{"formula": "TiCp adsorbed on Al-terminated Al3Ti(110)", "xc": "RPBE//rev-vdW-DF2", "remark": "the same calculation in rev-vdW-DF2 missed its lab check", "reaction energy of formation from solid titanium, gaseous CH₄ and gaseous H₂ [eV]": 4.99}
{"formula": "adsorbed Si(CH₃)₂(OC(CH₃)(CHC(CH₃)(O))) on nickel (111)", "xc": "RPBE//rev-vdW-DF2", "remark": "the same calculation in rev-vdW-DF2 missed its lab check", "formation energy w.r.t. CH₄(g) + H₂O(g) + SiH₄(g) + H₂(g) [eV]": 6.96}
{"formula": "one added water molecule (whole or as two hydroxyls) in amorphous Ga-Zn oxide (Ga:Zn = 1:1)", "case": "at a site beside a void where it rests at charge 0 as two hydroxyls, with O bonded to Zn at 1.96 Å, Zn at 2.02 Å, Zn at 2.14 Å, and O bonded to Zn at 1.95 Å, Zn at 1.99 Å, Zn at 2.35 Å, Fermi level at the conduction band minimum, against water vapour", "xc": "DFT-HSE06", "remark": "a learned potential made the glass; not checked against measurements, and a related check on crystals missed; without dispersion; one site in one model", "defect formation energy, q = 0 [eV]": -0.29}
{"formula": "interstitial molecular H₂ in amorphous indium gallium oxide (In:Ga = 1:2)", "case": "avg. of sites next to voids, EC − EF = 0, ref. H₂(g)", "xc": "HISS", "remark": "a learned potential made the glass; not checked against measurements", "defect formation energy for undissociated H₂ at charge 0 [eV]": 0.27}
{"formula": "interstitial Cl in amorphous In-Ga-Zn-O with an In:Ga:Zn atomic ratio of 5:1:6", "case": "at a site where it rests at charge -1 as a chloride ion, with Cl bonded to Zn at 2.32 Å, In at 2.52 Å, Zn at 2.60 Å, Zn at 2.79 Å, Fermi level at the conduction band minimum, against ½Cl2", "xc": "DFT-HSE06", "remark": "a learned potential made the glass; not checked against measurements; one site in one model", "defect formation energy, q = -1 [eV]": -0.59}
{"formula": "N on O's site in amorphous In-Ga-Zn oxide (In:Ga:Zn = 10:1:1)", "case": "at an O site originally bonded to In at 2.01 Å, In at 2.12 Å, In at 2.14 Å, Fermi level at the conduction band minimum, against ½N2 and ½O2", "xc": "DD-PBE0", "remark": "a learned potential made the glass; not checked against measurements, and a related check on crystals missed; one site in one model", "defect formation energy, q = +1 [eV]": 5.55, "defect formation energy, q = -1 [eV]": 4.13}
{"formula": "Al(Me-amd)Cl adsorbed on Al/Ni-terminated NiAl(110)", "case": "Me-amd: N,N'-dimethylacetamidinate", "xc": "r²SCAN+rVV10//rev-vdW-DF2", "remark": "the same calculation in rev-vdW-DF2 missed its lab check", "formation energy (reference states: Al(s), CH₄(g), NH₃(g), HCl(g), H₂(g)) [eV]": 1.05}
{"formula": "CH3CH2C(O)CHCHCHCH adsorbed on Co(0001)", "xc": "optB88-vdW//rev-vdW-DF2", "remark": "the same calculation in rev-vdW-DF2 missed its lab check", "formation energy relative to CH₄(g), H₂O(g) and H₂(g) [eV]": 5.86}